Calculated properties

When the product complex of the gas-phase ligand exchange Rh(hfac)(CO)2 + AlH(CH3)2 → RhH(CO)2 + Al(hfac)(CH3)2 (singlet; hfac: hexafluoroacetylacetonate) is calculated with ωB97X-D3(BJ), the distance between the Rh and O atoms whose bond is broken in the reaction is 3.24 Å, the MBO(Rh–O) for the bond broken during the reaction is 0.00, the distance between the Al and H atoms whose bond is broken in the reaction is 1.93 Å, the MBO(Al–H) for the bond broken during the reaction is 0.28, the rhodium–hydrogen distance for the bond that the reaction forms is 1.64 Å and the MBO(Rh–H) for the bond formed during the reaction is 0.64. We ran r²SCAN+rVV10//rev-vdW-DF2 on the CH₃F adsorbate on the Al/Ru-terminated RuAl(110) facet (remark: the same calculation in rev-vdW-DF2 missed its lab check; the slab's lower magnetic state isn't used) and found that its energy of adsorption (negative = exothermic) is -0.38 eV and its formation energy referenced to gas-phase CH₄, HF and H₂ is 0.82 eV.